First-principles data

When an In atom (bonded to 5 O; 3.54 Å from the defect) at an O vacancy (charge 0; the missing O was bonded to 2 In, 1 Ga and 1 Zn; nearest metals Ga at 1.6 Å, In at 1.8 Å, Zn at 2.3 Å, In at 2.7 Å and In at 3.5 Å) in In-Ga-Zn oxide (amorphous, 5:1:6 metal atomic ratio) is calculated with HSE06 on r2SCAN geometries (remark: such values missed their lab check, which had only other elements; a learned potential made the glass; the sign means little, as η is near 1), the ¹¹⁵In NMR quadrupolar coupling parameter C_Q is -140 MHz.